When Si-C bond rupture in the SiF₃-CH₂F model cluster by HF(aq), representing a pristine or plasma-processed low-k film (3 further explicit waters, etchant at 1 mol/L, associative path) is calculated with LC-ωPBE-D3(BJ)/SMD//B3LYP-D4 (remark: this method missed its lab check; the change with temperature is unreliable), the log10 of the Eyring rate per bond in s⁻¹ (80 °C, 1 mol/L of etchant) is -7.4.

We ran PBE0-D3(BJ)/SMD//B3LYP-D4 on neutral Si–Ge bond hydrolysis in Si(GeH₃)(OH)₂–GeH₃ (SiGe cluster model) in water (no further explicit waters, etchant at 1 mol/L, direct path with no adduct) (remark: this method missed its lab check; the change with temperature is unreliable; ωB97M-V's barriers for Ge and SiGe are far above those from measured etch rates) and found that its log10 of the Eyring rate per bond in s⁻¹ (80 °C, in pure water) is -6.9 and its log10 of the Eyring rate per bond in s⁻¹ (160 °C, in pure water) is -4.0.

We ran LC-ωPBE-D3(BJ)/SMD//B3LYP-D4 on the aqueous cleavage of the Si-Si bond of Si(OH)2-Si on an edge of a ten-atom cage cut from silicon and capped with H, as on a (100) face (a cluster model of silicon) by acid hydrolysis with H3O⁺ (3 further explicit waters, etchant at 1 mol/L, direct path with no adduct) (remark: this method missed its lab check; the change with temperature is unreliable; probably too high, as the hydronium must stay beside the bond) and found that its log10 of the Eyring rate per bond in s⁻¹ (80 °C, 1 mol/L of etchant) is -9.1 and its log10 of the Eyring rate per bond in s⁻¹ (160 °C, 1 mol/L of etchant) is -7.2.

We ran PBE0-D3(BJ)/SMD//B3LYP-D4 on the aqueous cleavage of the Si-C bond of Si(OH)3-CH2F (a cluster model of a low-k film, as made or after a plasma) by acid hydrolysis with H3O⁺ (3 further explicit waters, etchant at 1 mol/L, associative path) (remark: this method missed its lab check; the change with temperature is unreliable; probably too high, as the hydronium must stay beside the bond) and found that its log10 of the Eyring rate per bond in s⁻¹ (80 °C, 1 mol/L of etchant) is -16.7 and its log10 of the Eyring rate per bond in s⁻¹ (160 °C, 1 mol/L of etchant) is -13.0.

We ran LC-ωPBE-D3(BJ)/SMD//B3LYP-D4 on the oxidative attack of aqueous H₂O₂, together with HCl, on the Si–Ge bond of the SiGe model cluster Si(OH)₃-GeH₃ (3 further explicit waters, etchant at 1 mol/L, its parts already together, multistep oxidation) (remark: this method missed its lab check; the change with temperature is unreliable; ωB97M-V's barriers for Ge and SiGe are far above those from measured etch rates) and found that its log10 of the Eyring rate per bond in s⁻¹ (80 °C, 1 mol/L of preassociated etchant) is -5.4.

When the oxidation of the Si–Ge bond in the SiGe cluster model Si(OH)F₂-GeH₃ by H₂O₂ in aqueous solution (3 further explicit waters, etchant at 1 mol/L, multistep oxidation) is calculated with LC-ωPBE-D3(BJ)/SMD//B3LYP-D4 (remark: this method missed its lab check; the change with temperature is unreliable; ωB97M-V's barriers for Ge and SiGe are far above those from measured etch rates), the log10 of the Eyring rate per bond in s⁻¹ (80 °C, 1 mol/L of etchant) is -1.5.

When Si–Si bond oxidation in Si(SiH₃)(OH)₂-SiH₃ (Si cluster model) by aqueous HO₂⁻ (1 further explicit water, etchant at 1 mol/L, multistep oxidation) is calculated with DLPNO-CCSD(T)/CBS//B3LYP-D4 plus ωB97M-V/SMD solvation (remark: this method missed its lab check; the change with temperature is unreliable; rough, as its top isn't a saddle; with so few waters the barrier may be far off), the log10 of the Eyring rate per bond in s⁻¹ (80 °C, 1 mol/L of etchant) is 8.4.

We ran r2SCAN-D4/SMD//B3LYP-D4 on the Ge-Ge bond-breaking attack of HF₂⁻(aq) on the Ge(OH)F₂-GeH₃ cluster model of germanium (3 further explicit waters, etchant at 1 mol/L, associative path) (remark: this method missed its lab check; the change with temperature is unreliable; B3LYP-D4 and ωB97M-V disagree, so the saddle may be misplaced; ωB97M-V's barriers for Ge and SiGe are far above those from measured etch rates) and found that its log10 of the Eyring rate per bond in s⁻¹ (80 °C, 1 mol/L of etchant) is -6.5.

When Cd–Te bond cleavage in Cd(OH)(H₂O)₂-TeH (a cluster model of CdTe) by HCl in aqueous solution (3 further explicit waters, etchant at 1 mol/L, its parts already together, a path on which the metal first binds the new group) is calculated with r2SCAN-D4/SMD//B3LYP-D4 (remark: this method missed its lab check; the change with temperature is unreliable; the metal has fewer neighbors than in many solids, so may react far more easily than its film; the metal may hold too few waters; ωB97M-V's barriers on metals are below measured ones), the log10 of the Eyring rate per bond in s⁻¹ (80 °C, 1 mol/L of preassociated etchant) is 4.0.

We ran r2SCAN-D4/SMD//B3LYP-D4 on HF-induced Si–C bond rupture in SiF₃-CH₂Si(OH)₃ (a molecular model of SiC or SiCO) in aqueous media (3 further explicit waters, etchant at 1 mol/L, associative path) (remark: this method missed its lab check; the change with temperature is unreliable) and found that its log10 of the Eyring rate per bond in s⁻¹ (80 °C, 1 mol/L of etchant) is -6.1.

When Hf–O bond cleavage in Hf(OH)₃-OHf(OH)₃ (a cluster model of HfO₂) by HF in aqueous solution (1 further explicit water, etchant at 1 mol/L, a path on which the metal first binds the new group) is calculated with ωB97M-V/C-PCM//B3LYP-D4 (remark: this method missed its lab check; the change with temperature is unreliable; the metal has fewer neighbors than in many solids, so may react far more easily than its film; the metal may hold too few waters; ωB97M-V's barriers on metals are below measured ones; forms with a further bridge, which can be much lower, were left out), the log10 of the Eyring rate per bond in s⁻¹ (80 °C, 1 mol/L of etchant) is 1.2.

We ran PBE0-D3(BJ)/SMD//B3LYP-D4 on Si–N bond cleavage by aqueous H₂F₃⁻ in the silicon nitride cluster model Si(NH₂)F₂-NHSiH₃ (3 further explicit waters, etchant at 1 mol/L, associative path) (remark: this method missed its lab check; the change with temperature is unreliable; another path, with a much lower barrier, may be taken instead; ωB97M-V's Si-N barriers are far below those from measured etch rates) and found that its log10 of the Eyring rate per bond in s⁻¹ (80 °C, 1 mol/L of etchant) is 5.8.